DFT results

Crystal; System; Functional; Remark; Bond strength (BDE, 0 K) [eV]
gas-phase dissociation MoOCl(NMe2) → MoCl(NMe2) + O; -; ωB97M-V//ωB97X-D3(BJ); "not checked against measurements; a ground state's spin is unsure"; 6.44
POCl + O channel of gas-phase PO2Cl dissociation; -; CCSD(T)//ωB97X-D3(BJ); not checked against measurements; 4.84
the gas-phase dissociation In(EtCp)Me → In(EtCp) + CH3; -; r2SCAN-D4//ωB97X-D3(BJ); not checked against measurements; 0.23
gas-phase dissociation CuCp(PF3) → Cu(PF3) + Cp; -; r2SCAN-D4//ωB97X-D3(BJ); not checked against measurements; 3.92
dissociation of gaseous Ru(O2CH) into Ru and O2CH; -; r2SCAN-D4//ωB97X-D3(BJ); "not checked against measurements; an atom's spin-orbit lowering may be too small"; 3.49
gas-phase dissociation Si(O)MeF → Si(O)Me + F; -; B2GP-PLYP-D3(BJ)//ωB97X-D3(BJ); not checked against measurements; 6.37
SF4 + F channel of gas-phase SF5 dissociation; -; ωB97M-V//ωB97X-D3(BJ); not checked against measurements; 1.59
gas-phase dissociation GaMe2(NSi2H6) → GaMe(NSi2H6) + CH3; -; ωB97M-V//ωB97X-D3(BJ); not checked against measurements; 3.27
gas-phase dissociation GaMe2(CH2SiMe3) → GaMe2 + CH2SiMe3; -; B2GP-PLYP-D3(BJ)//ωB97X-D3(BJ); not checked against measurements; 3.31
gas-phase dissociation ZnCl(NEt2) → Zn(NEt2) + Cl; -; ωB97M-V//ωB97X-D3(BJ); not checked against measurements; 4.69
As(OH) + H channel of gas-phase AsH(OH) dissociation; -; CCSD(T)//ωB97X-D3(BJ); not checked against measurements; 2.80
gas-phase dissociation GaMe2(iPr) → GaMe(iPr) + CH3; -; ωB97M-V//ωB97X-D3(BJ); not checked against measurements; 3.21
gas-phase dissociation GeF4(OMe2) → GeF3(OMe2) + F; -; ωB97M-V//ωB97X-D3(BJ); not checked against measurements; 5.19
the gas-phase dissociation Ga(SiH3)2 → Ga(SiH3) + SiH3; -; PBE0-D3(BJ)//ωB97X-D3(BJ); not checked against measurements; 1.52
the gas-phase dissociation SeH(OEt) → SeH + OEt; -; PBE0-D3(BJ)//ωB97X-D3(BJ); "not checked against measurements; a structure keeps a stray imaginary mode"; 2.01
gas-phase dissociation GeHEt → GeEt + H; -; r2SCAN-D4//ωB97X-D3(BJ); not checked against measurements; 2.83
WHF2 + H channel of gas-phase WH2F2 dissociation; -; ωB97M-V//ωB97X-D3(BJ); "not checked against measurements; a ground state's spin is unsure"; 3.01
gas-phase dissociation Si(OMe)(OEt) → Si(OMe) + OEt; -; PBE0-D3(BJ)//ωB97X-D3(BJ); "not checked against measurements; a structure keeps a stray imaginary mode"; 4.50
ReCl + O channel of gas-phase ReOCl dissociation; -; CCSD(T)//ωB97X-D3(BJ); "not checked against measurements; some of this molecule's thresholds have a large triples correction; a ground state's spin is unsure"; 6.62
the gas-phase dissociation NbF4(NCO) → NbF3(NCO) + F; -; PBE0-D3(BJ)//ωB97X-D3(BJ); not checked against measurements; 5.07
NbO + NH2 dissociation channel of the isolated NbO(NH2) molecule; -; CCSD(T)//ωB97X-D3(BJ); "not checked against measurements; some of this molecule's thresholds have a large triples correction"; 3.63
gas-phase dissociation SiH2(OEt) → SiH(OEt) + H; -; r2SCAN-D4//ωB97X-D3(BJ); not checked against measurements; 2.55
gas-phase dissociation CF3CH=CHCF3 → CF3CHCH + CF3; parent molecule: (E)-1,1,1,4,4,4-hexafluoro-2-butene; r2SCAN-D4//ωB97X-D3(BJ); not checked against measurements; 4.29
the gas-phase dissociation CClBr → CBr + Cl; -; CCSD(T)//ωB97X-D3(BJ); not checked against measurements; 3.33
PH + SiH3 dissociation channel of the isolated PH(SiH3) molecule; -; B2GP-PLYP-D3(BJ)//ωB97X-D3(BJ); not checked against measurements; 2.78
gas-phase dissociation SnMe3(OAc) → SnMe2(OAc) + CH3; -; B2GP-PLYP-D3(BJ)//ωB97X-D3(BJ); not checked against measurements; 2.93
gas-phase dissociation MoO2(Me-amd) → MoO(Me-amd) + O; Me-amd: N,N'-dimethylacetamidinato; r2SCAN-D4//ωB97X-D3(BJ); not checked against measurements; 7.06
Co(CO) + Cl channel of gas-phase CoCl(CO) dissociation; -; CCSD(T)//ωB97X-D3(BJ); not checked against measurements; 4.64
the gas-phase dissociation V(O)Me3 → V(O)Me2 + CH3; -; CCSD(T)//ωB97X-D3(BJ); "not checked against measurements; some of this molecule's thresholds have a large triples correction"; 2.62
gas-phase dissociation AlMe(PH3) → AlMe + PH3; -; ωB97M-V//ωB97X-D3(BJ); not checked against measurements; 0.09
Co(SiH3) + CO dissociation channel of the isolated Co(SiH3)(CO) molecule; -; CCSD(T)//ωB97X-D3(BJ); not checked against measurements; 1.42
PtCl(CO) + CO dissociation channel of the isolated PtCl(CO)2 molecule; -; r2SCAN-D4//ωB97X-D3(BJ); not checked against measurements; 1.42